Calculated properties

Pt2Si3 (space group P63/mmc) was studied in LAK, where its density of states within about 0.2 eV of the Fermi level equals 0.254 states/eV per atom.
ZrTaSi2 (space group Pmmm) was studied in PBEsol, where its density of states within about 0.2 eV of the Fermi level equals 0.536 states/eV per atom and its mean Fermi velocity equals 5.675 10⁵ m/s.
LaZn2 (space group P6/mmm) (at 4 GPa) was studied in PBE, where its density of states within about 0.2 eV of the Fermi level equals 0.706 states/eV per atom and its mean Fermi velocity equals 4.587 10⁵ m/s.
WMoCo2Al4 (space group Pmm2) was studied in WC (remark: not the ground state), where its density of states within about 0.2 eV of the Fermi level equals 0.812 states/eV per atom, its spin polarisation near the Fermi level equals 6.08 % and its largest spin moment on one atom equals 0.856 μB.
Within LDA, Sr2RuSnO6 (space group C2/m) (-1% biaxial strain parallel to (100)) is found to have a density of states within about 0.2 eV of the Fermi level of 0.488 states/eV per atom, a spin polarisation near the Fermi level of -95.78 % and a largest spin moment on one atom of 1.308 μB.
Pt4GeSi3 (space group Pm) (-1.2% biaxial strain parallel to (100)) was studied in LDA, where its density of states within about 0.2 eV of the Fermi level equals 0.247 states/eV per atom.
HfZrTi2N4 (space group Cmmm) (+4.5% biaxial strain parallel to (001)) was studied in PBE, where its density of states within about 0.2 eV of the Fermi level equals 0.478 states/eV per atom, its energy relative to the unstrained cell equals 65.97 meV/atom and its mean in-plane stress, positive in tension equals 20.23 GPa.
titanium aluminide (space group P-6m2) was studied in PBEsol, where its density of states within about 0.2 eV of the Fermi level equals 1.218 states/eV per atom and its mean Fermi velocity equals 3.001 10⁵ m/s.
TiW3 (space group P2/m) (uniaxial strain ∥ [001]: +0.75%) was studied in PBEsol, where its density of states within about 0.2 eV of the Fermi level equals 0.860 states/eV per atom.
hcp copper was studied in PBE, where its density of states within about 0.2 eV of the Fermi level equals 0.336 states/eV per atom and its mean Fermi velocity equals 9.825 10⁵ m/s.
Within LDA, a 2D form of Ge2Se3S is found to have a density of states within about 0.2 eV of the Fermi level of 0.227 states/eV per atom.
Within WC, Fe2Pt2Ni3 (space group I4/mmm) is found to have a density of states within about 0.2 eV of the Fermi level of 1.270 states/eV per atom, a spin polarisation near the Fermi level of -64.79 % and a largest spin moment on one atom of 2.800 μB.
Within LDA, TaWC2 (space group R-3m) is found to have a density of states within about 0.2 eV of the Fermi level of 0.369 states/eV per atom and a mean Fermi velocity of 7.595 10⁵ m/s.
Li2IrFeO4 (space group R-3m) (at 3 GPa) was studied in PBEsol, where its density of states within about 0.2 eV of the Fermi level equals 0.671 states/eV per atom, its spin polarisation near the Fermi level equals -16.18 % and its largest spin moment on one atom equals 3.873 μB.
MoGeSi (space group I4mm) (+2.4% (001) biaxial strain, out-of-plane dimension fixed) was studied in LDA (remark: doubtful: the average over energy may be far from the value at the Fermi level itself, and can even change the other way), where its density of states within about 0.2 eV of the Fermi level equals 0.119 states/eV per atom.
Mo3Ag (space group P2/m) (under uniaxial strain of +3% in the [100] direction, other dimensions fixed) was studied in LDA, where its density of states within about 0.2 eV of the Fermi level equals 0.753 states/eV per atom, its energy relative to the unstrained cell equals 13.46 meV/atom and its uniaxial stress, positive in tension equals 9.378 GPa.
Within PBEsol, MoFeGa (space group I4mm) (remark: doubtful) is found to have a density of states within about 0.2 eV of the Fermi level of 0.750 states/eV per atom and a mean Fermi velocity of 2.933 10⁵ m/s.
MoAg (space group Cmmm) was studied in PBE, where its density of states within about 0.2 eV of the Fermi level equals 0.722 states/eV per atom and its mean Fermi velocity equals 5.431 10⁵ m/s.
Within PBE, TaRu2 (space group Fd-3m) is found to have a density of states within about 0.2 eV of the Fermi level of 1.189 states/eV per atom.
Within PBE, TaNbRu5Ir (space group Pmm2) is found to have a density of states within about 0.2 eV of the Fermi level of 1.082 states/eV per atom.
Within revPBE, MoRe3 (space group I4/mmm) is found to have a density of states within about 0.2 eV of the Fermi level of 0.791 states/eV per atom and a mean Fermi velocity of 7.048 10⁵ m/s.
Within TPSS, Nb2SiAs (space group P6_3/mmc) is found to have a density of states within about 0.2 eV of the Fermi level of 0.417 states/eV per atom.
Within rev-vdW-DF2, HfSnSe2Te2 (space group Pm) (+1.2% biaxial strain in the (100) plane) is found to have a density of states within about 0.2 eV of the Fermi level of 0.332 states/eV per atom, an energy relative to the unstrained cell of 2.047 meV/atom and a mean in-plane stress, positive in tension of 0.880 GPa.
cubic rhenium trioxide (+1.5% (110) biaxial strain, out-of-plane dimension fixed) was studied in PW91 (remark: doubtful), where its density of states within about 0.2 eV of the Fermi level equals 0.232 states/eV per atom.